Cd-doped AlP (F-43m, 3.8×10²⁰ cm⁻³, 1.56% of Al sites substituted), periodic array of neutral dopants, at the undoped r2SCAN lattice, no spin-orbit coupling
functional: TASK on r2SCAN geometries
remark: not checked against measurements; its carriers are neither clearly free nor bound; the valence band edge is ill-defined
calculated average in-gap impurity band energy relative to the VBM: 0.08 eV
calculated bottom of the impurity band in the band gap, measured from the valence band maximum: 0.05 eV
calculated upper edge of the in-gap impurity band relative to the VBM: 0.15 eV
degree of filling of the impurity band in the forbidden gap: 68 %
dopant (Cd) contribution to the in-gap defect band: 8 %
combined contribution of the sites adjacent to the Cd dopant to the in-gap defect band: 32 %

O-doped GaSb (F-43m, 2.7×10²⁰ cm⁻³, 1.56% of Sb sites substituted), periodic array of neutral dopants, at the undoped r2SCAN+rVV10 lattice, site symmetry 3m, no spin-orbit coupling
functional: TASK on r2SCAN geometries
remark: not checked against measurements; another form is close in energy, and other methods may prefer it
calculated average in-gap impurity band energy relative to the VBM: 0.66 eV
calculated bottom of the impurity band in the band gap, measured from the valence band maximum: 0.09 eV
calculated upper edge of the in-gap impurity band relative to the VBM: 0.82 eV
degree of filling of the impurity band in the forbidden gap: 50 %
dopant (O) contribution to the in-gap defect band: 4 %
combined contribution of the sites adjacent to the O dopant to the in-gap defect band: 28 %